DFT results

NbMoSe₄ [R3m], neutral interstitial niobium (Nbᵢ), 24-atom supercell by rev-vdW-DF2 (remark: doubtful: the average over energy may be far from the value at the Fermi level itself, and can even change the other way) -> electronic DOS in a window of about ±0.4 eV centered on the Fermi energy 0.443 states/eV per atom
Zr2AuZn [P4/mmm], neutral Zn-on-Au antisite, 32-atom cell by r2SCAN+SOC -> electronic DOS in a window of about ±0.4 eV centered on the Fermi energy 0.902 states/eV per atom
coulsonite (FeV₂O₄) by PBEsol+U -> electronic DOS in a window of about ±0.4 eV centered on the Fermi energy 0.489 states/eV per atom, largest atomic spin magnetic moment 4.038 Bohr magnetons
NbNiAl₂ [P4/mmm], cadmium replacing aluminum (CdAl), 1 out of 16 by DFT (LDA) -> electronic DOS in a window of about ±0.4 eV centered on the Fermi energy 0.416 states/eV per atom